DFT results

## TeSe3O [P1], -1% biaxial strain parallel to (010)
HSE06 results
calculated direct band gap: 2.313 eV

## H5NBr2 [Imm2]
r²SCAN+D3(BJ) results
calculated direct band gap: 5.151 eV

## magnesium zinc chloride MgZn2Cl6 [C2/m]
RS-DDH results
calculated direct band gap: 7.408 eV

## LiNbO3-type TaLiO3
evGW0@r²SCAN results
calculated direct band gap: 5.946 eV
expt.: smallest direct gap 4.9 eV (298 K)

## HfSeH2 [R3m]
vdW-DF-cx results
calculated direct band gap: 0.552 eV

## ZnHfN2 [I-42d]
optB88-vdW results
calculated direct band gap: 2.762 eV

## magnesium zinc selenide MgZnSe2 [R3m], -1.2% biaxial strain parallel to (0001)
PBEsol results
calculated direct band gap: 1.599 eV

## ZnSiN2 [I-42d], biaxially strained by +1% in the (001) plane, cell otherwise fixed
r2SCAN results
calculated direct band gap: 3.803 eV

## magnesium silicide Mg2Si [Fm-3m], biaxially strained by +2% in the (001) plane, cell otherwise fixed
mBJ results
calculated direct band gap: 2.092 eV
expt.: unstrained Mg2Si (antifluorite, Fm-3m): smallest direct gap 2.27 eV (E0 transition at k = 0, tentative assignment, electroreflectance)

## SnPbSeTe [Amm2], biaxially strained by +2% in the (010) plane, cell otherwise fixed
HSE12s results
calculated direct band gap: 0.851 eV

## AuAsO2 [P2_1/m], +0.8% biaxial strain parallel to (001)
HSE06 results
calculated direct band gap: 2.771 eV

## Zn3CaSeTe3 [R3m], external pressure of 6 GPa
LDA results
calculated direct band gap: 1.742 eV